{"compound": "HfZrCrN3", "space_group": "Imm2", "system": "at 4 GPa", "method": "PBE+rVV10L", "remark": "doubtful", "density of states within about 0.2 eV of the Fermi energy [states/eV per atom]": 0.421}
{"compound": "CoAg", "space_group": "P63/mmc", "method": "PBE", "density of states within about 0.2 eV of the Fermi energy [states/eV per atom]": 1.015, "mean Fermi speed [10⁵ m/s]": 3.372, "spin polarization ratio near the Fermi energy [%]": -71.16, "maximum local spin moment [μ_B]": 1.812}
{"compound": "Sr₂FeTaO₆", "space_group": "P4/mmm, #123", "method": "PBEsol", "density of states within about 0.2 eV of the Fermi energy [states/eV per atom]": 0.268, "spin polarization ratio near the Fermi energy [%]": -42.78, "maximum local spin moment [μ_B]": 3.034}
{"compound": "Re₂Zn", "space_group": "I4/mmm, #139", "method": "PBE", "density of states within about 0.2 eV of the Fermi energy [states/eV per atom]": 0.379, "mean Fermi speed [10⁵ m/s]": 5.197}
{"compound": "fcc Ir", "space_group": "Fm-3m", "experiment": "shear modulus 210 GPa (fcc, 293 K), Young's modulus 517 GPa (fcc, 293 K, static), C11 580 GPa (fcc, 298 K), C12 242 GPa (single crystal, 300 K)", "method": "LDA", "density of states within about 0.2 eV of the Fermi energy [states/eV per atom]": 0.912, "mean Fermi speed [10⁵ m/s]": 7.930, "Hill shear modulus [GPa]": 238.8, "Young's modulus (Voigt–Reuss–Hill average) [GPa]": 595.4, "second-order elastic constant C11 [GPa]": 625.7, "second-order elastic constant C12 [GPa]": 274.4}
{"compound": "SbNbSe4", "system": "sheet, +1.5% biaxial strain in its plane", "method": "PBE", "density of states within about 0.2 eV of the Fermi energy [states/eV per atom]": 0.205, "strain-induced change in total energy [meV per atom]": 3.773, "average in-plane stress σ2D (+ tensile, − compressive) [N/m]": 0.935}
{"compound": "Mo₂Ir", "space_group": "Fm3̄m, #225", "system": "at 3 GPa", "method": "PBE", "density of states within about 0.2 eV of the Fermi energy [states/eV per atom]": 0.949, "mean Fermi speed [10⁵ m/s]": 3.859}
{"compound": "YNi₂Si₂", "space_group": "I4/mmm, #139", "method": "r2SCAN", "density of states within about 0.2 eV of the Fermi energy [states/eV per atom]": 0.572}
{"compound": "Au2Ag3Pd3In2", "space_group": "Pm", "system": "Pm order with 67% unlike pairs", "method": "PBEsol", "density of states within about 0.2 eV of the Fermi energy [states/eV per atom]": 0.321}
{"compound": "CdSnSe2", "space_group": "P4/nmm", "method": "RPBE", "density of states within about 0.2 eV of the Fermi energy [states/eV per atom]": 0.236}
{"compound": "TaNbN₂", "space_group": "P6̄m2, #187", "system": "+2% biaxial strain in the (11-20) plane", "method": "PBEsol", "density of states within about 0.2 eV of the Fermi energy [states/eV per atom]": 0.194, "mean Fermi speed [10⁵ m/s]": 4.000}
{"compound": "ScTaIn₂As₂", "space_group": "F222, #22", "system": "+1.5% biaxial strain in the (001) plane", "method": "PW91", "density of states within about 0.2 eV of the Fermi energy [states/eV per atom]": 0.544, "strain-induced change in total energy [meV per atom]": 4.699, "average in-plane stress (tensile positive) [GPa]": 2.438}
{"compound": "TiAl", "space_group": "Cmmm, #65", "system": "on the lattice of MoAl", "method": "r2SCAN", "density of states within about 0.2 eV of the Fermi energy [states/eV per atom]": 0.968}
{"compound": "AlBAs₂", "space_group": "P3̄m1, #164", "method": "PBE+D3(BJ)", "density of states within about 0.2 eV of the Fermi energy [states/eV per atom]": 0.343}
{"compound": "Ru₂IrCuAl₄", "space_group": "Pmmm, #47", "system": "+2.25% biaxial strain in the (100) plane, other dimensions held", "method": "PBE", "density of states within about 0.2 eV of the Fermi energy [states/eV per atom]": 0.291, "average in-plane stress (tensile positive) [GPa]": 8.533}
{"compound": "orthorhombic PdGe", "system": "-2% biaxial strain in the (010) plane", "method": "PBEsol", "density of states within about 0.2 eV of the Fermi energy [states/eV per atom]": 0.268, "strain-induced change in total energy [meV per atom]": 5.429, "average in-plane stress (tensile positive) [GPa]": -2.762}
{"compound": "Hf₂Ti₂TaN₅", "space_group": "R3m, #160", "method": "LDA", "density of states within about 0.2 eV of the Fermi energy [states/eV per atom]": 0.361}
{"compound": "La₂TiGaS₆", "space_group": "Fm3̄m, #225", "method": "PBE", "density of states within about 0.2 eV of the Fermi energy [states/eV per atom]": 0.555}
{"compound": "MnRuGa₂", "space_group": "P4/mmm, #123", "method": "PBE", "density of states within about 0.2 eV of the Fermi energy [states/eV per atom]": 0.547, "mean Fermi speed [10⁵ m/s]": 3.854, "spin polarization ratio near the Fermi energy [%]": -35.43, "maximum local spin moment [μ_B]": 2.523}
{"compound": "Ta₂WS₆", "space_group": "Cm, #8", "method": "PBE+D3(BJ)", "density of states within about 0.2 eV of the Fermi energy [states/eV per atom]": 0.533}
{"compound": "WMoSi₄", "space_group": "Cmmm, #65", "system": "+1.5% biaxial strain in the (100) plane", "method": "LDA", "density of states within about 0.2 eV of the Fermi energy [states/eV per atom]": 0.091, "strain-induced change in total energy [meV per atom]": 10.43, "average in-plane stress (tensile positive) [GPa]": 8.189}
{"compound": "TaMoSe₃Te", "system": "two-dimensional (2D) nanosheet", "method": "rSCAN", "density of states within about 0.2 eV of the Fermi energy [states/eV per atom]": 0.480}
{"compound": "theta-Ni2Si", "space_group": "P63/mmc", "method": "PBEsol", "density of states within about 0.2 eV of the Fermi energy [states/eV per atom]": 0.555}
{"compound": "MnP-type IrSi", "space_group": "Pnma", "method": "LAK", "density of states within about 0.2 eV of the Fermi energy [states/eV per atom]": 0.343}
{"compound": "MnP-type NiSi", "space_group": "Pnma, #62", "system": "-2% biaxial strain in the (001) plane", "method": "r2SCAN", "density of states within about 0.2 eV of the Fermi energy [states/eV per atom]": 0.286}
{"compound": "TaWTe₈", "space_group": "P422, #89", "method": "r2SCAN", "density of states within about 0.2 eV of the Fermi energy [states/eV per atom]": 0.303}
{"compound": "CoNiGeSi", "space_group": "Pm, #6", "method": "PBEsol", "density of states within about 0.2 eV of the Fermi energy [states/eV per atom]": 0.339}
{"compound": "CrCuTe₂", "space_group": "P4/mmm, #123", "method": "PBE", "remark": "doubtful", "density of states within about 0.2 eV of the Fermi energy [states/eV per atom]": 0.522, "mean Fermi speed [10⁵ m/s]": 6.406}
{"compound": "Zr₂Ti₃N₅", "space_group": "C2/m, #12", "system": "+1.5% biaxial strain in the (001) plane", "method": "PBEsol", "density of states within about 0.2 eV of the Fermi energy [states/eV per atom]": 0.429}
{"compound": "Mg2Co3O5", "space_group": "I-4m2", "method": "vdW-DF-cx", "density of states within about 0.2 eV of the Fermi energy [states/eV per atom]": 0.691, "spin polarization ratio near the Fermi energy [%]": -36.31, "maximum local spin moment [μ_B]": 2.310}
{"compound": "TaNb₂C₃", "space_group": "P6̄m2, #187", "system": "on the lattice of TaNb2N3", "method": "PBE", "density of states within about 0.2 eV of the Fermi energy [states/eV per atom]": 0.743, "Hill shear modulus [GPa]": 134.0, "Young's modulus (Voigt–Reuss–Hill average) [GPa]": 356.2, "second-order elastic constant C11 [GPa]": 576.0, "second-order elastic constant C12 [GPa]": 245.4, "second-order elastic constant C13 [GPa]": 176.3}
{"compound": "RuTiS₄", "space_group": "Cmmm, #65", "system": "at 10 GPa", "method": "PW91", "density of states within about 0.2 eV of the Fermi energy [states/eV per atom]": 0.602}